{"compound": "Zn5Te3Se2", "space_group": "C2, no. 5", "method": "DFT (PBEsol)", "formation energy [eV per atom]": -0.5}
{"compound": "SnNi2Yb", "space_group": "Pm-3m, no. 221", "method": "TPSS", "remark": "doubtful: it includes the strain energy of another functional's geometry", "formation energy [eV per atom]": -0.3}